Compound & Space group & Functional & Total (electronic + ionic) dielectric constant \\
\hline
Na3LuTiO5 & C2/m & HSE06 & 26.8 \\